DFT results

| compound | symmetry | case | method | result | measured |
|---|---|---|---|---|---|
| Hf2ZrCN2 | P-3m1 | (10-10) face, 8.4 Å film | r²SCAN | density of electronic states g(E) within roughly 0.2 eV on either side of the Fermi level 0.309 states/eV per atom | - |
| Ti3MoSi2C6 | C2 | - | PET-OMAD-S (machine-learned potential) | K0 187 GPa | - |
| fcc Pt | - | (001) face, 7.9 Å film | GGA-PBE | electron work function 5.64 eV | Pt (Fm-3m): work function 5.65 eV (thermionic) |
| Ge2Y2Te5 | P-3m1 | neutral vacant Te site (Va_Te) (next to 3 Y), 36-atom cell | WC | calculated HOMO-LUMO gap 0.000 eV | - |
| TaMoCo2 | Pmmm | (110) face, 4.3 Å film | r²SCAN | density of electronic states g(E) within roughly 0.2 eV on either side of the Fermi level 1.273 states/eV per atom | - |
| cubic PbF2 | - | (111) face, 13.6 Å film | LDA | conduction band minimum below the vacuum level 2.76 eV | - |
| ThNi | Pnma | - | PET-OMat-S (machine-learned potential) | Voigt–Reuss–Hill shear modulus 22.38 GPa; Hill-averaged Young's modulus 61.76 GPa; Poisson's ratio νH in the Hill approximation 0.380; vL (polycrystal) 3.202 km/s; isotropic aggregate VS 1.411 km/s; elastic-constant Debye temperature TD 170.6 K | - |
| CoCu | R-3m | Al on the Co site (Al_Co), 12.5% Al | GGA-PBEsol | density of electronic states g(E) within roughly 0.4 eV on either side of the Fermi level 0.919 states/eV per atom; near-EF spin polarization -60.53 %; total magnetization of the cell 10.23 Bohr magnetons; maximum local spin moment 1.588 Bohr magnetons | - |